hexagonal lanthanum sesquioxide, Co-on-La substitution, M_tot = 3 μ_B at q = -1, M_tot = 2 μ_B at q = -2, metastable state at q = -2 by r2SCAN (remark: it has rearranged away from the named sites; this method missed its lab check) -> (-1/-2) thermodynamic transition level above the valence band edge 3.20 eV, (-1/-2) thermodynamic transition level below the conduction band edge 1.03 eV
wurtzite aluminium nitride, C-on-N substitution complexed with a Be-on-Al substitution, charge-state-specific ground-state geometry by DD-r2SCAN (remark: not checked against measurements) -> (0/-1) thermodynamic transition level above the valence band edge 2.20 eV, rate of change with pressure of E_T − E_V for the (0/-1) level -2 meV/GPa, pressure derivative of the (0/-1) level depth below the conduction-band minimum 46 meV/GPa
wurtzite gallium mononitride in No. 186, Mn-on-Ga substitution complexed with a Ge-on-Ga substitution, M_tot = 3 μ_B at q = +2, M_tot = 4 μ_B at q = +1 by DD-r2SCAN (remark: the pair isn't bound at some charges) -> (+2/+1) thermodynamic transition level above the valence band edge 0.60 eV, (+2/+1) thermodynamic transition level below the conduction band edge 3.09 eV
sphalerite-type cadmium(II) telluride, Zn at an interstitial site by r2SCAN+rVV10 with HSE06 band edges (remark: a lower state may be missing; spin-orbit coupling matters here, and is left out) -> (+2/0) thermodynamic transition level above the valence band edge 1.17 eV, (+2/0) thermodynamic transition level below the conduction band edge 0.41 eV
MgAl2O4 spinel in Fd-3m, C on O's site by HSE06 (remark: an unsure finite-size correction; the host's gap may be too narrow) -> (+6/+4) thermodynamic transition level above the valence band edge 1.30 eV, (+6/+4) thermodynamic transition level below the conduction band edge 5.89 eV
WO3 in P21/c, Rh on W's site by DD-RSH-CAM (remark: less sure for a partly filled d or f shell; a charge may not be stable) -> (0/-1) thermodynamic transition level above the valence band edge 1.94 eV, (0/-1) thermodynamic transition level below the conduction band edge 1.92 eV, (-1/-2) thermodynamic transition level above the valence band edge 1.95 eV, (-1/-2) thermodynamic transition level below the conduction band edge 1.91 eV
α-quartz GeO2 in P3121, Y on Ge's site, net spin 2 μB at charge +1 and 1 μB at charge 0 by r2SCAN (remark: it has rearranged away from the named sites; the same atoms are lower as another defect; the spin is unsure; this method missed its lab check) -> (+1/0) thermodynamic transition level above the valence band edge 0.35 eV, (+1/0) thermodynamic transition level below the conduction band edge 3.87 eV
ordered Hf0.5Zr0.5O2 in No. 7, C-on-O substitution, O site, 2 Hf + 2 Zr neighbours at a mean 2.19 Å, net moment 1 μB at charge -1 and 0 μB at charge -2 by HISS (remark: one charge is never the lowest (negative U); this method missed its lab check) -> (-1/-2) thermodynamic transition level above the valence band edge 3.63 eV, (-1/-2) thermodynamic transition level below the conduction band edge 2.86 eV
4H-carborundum, H at an interstitial site complexed with a Si-on-C antisite, C k-site, spin moment 0 μB at q = +1, 1 μB at q = 0, not the ground-state structure at q = 0 but a metastable one by DD-r2SCAN (remark: one charge is never the lowest (negative U)) -> (+1/0) thermodynamic transition level above the valence band edge 2.35 eV, (+1/0) thermodynamic transition level below the conduction band edge 1.16 eV
ordered Ga0.875Al0.125As in No. 216, Re-on-Ga substitution, alloy with ordered site occupancy, 4a crystallographic site with 4 adjacent arsenic atoms, 2.46 Å away on average by r2SCAN with HSE06 band edges (remark: spin-orbit coupling matters here, and is left out; less sure for a partly filled d or f shell) -> (+1/0) thermodynamic transition level above the valence band edge 0.33 eV, (+1/0) thermodynamic transition level below the conduction band edge 1.16 eV
zircon (ZrSiO4), Ca-on-Si substitution by r2SCAN with HSE06 band edges (remark: an unsure finite-size correction; the carriers may be the host's own; a charge may not be stable; the host's gap may be too narrow; the carriers probably lie mostly on the host's atoms) -> (+4/+3) thermodynamic transition level above the valence band edge 0.34 eV, (+4/+3) thermodynamic transition level below the conduction band edge 6.11 eV
Al7BN8 in No. 8, Ca-on-Al substitution, chemically ordered alloy, 4b site, 4 N neighbors, mean bond length 1.90 Å by DD-RSH-CAM (remark: this method missed its lab check) -> (+3/+2) thermodynamic transition level above the valence band edge 0.67 eV, (+3/+2) thermodynamic transition level below the conduction band edge 5.22 eV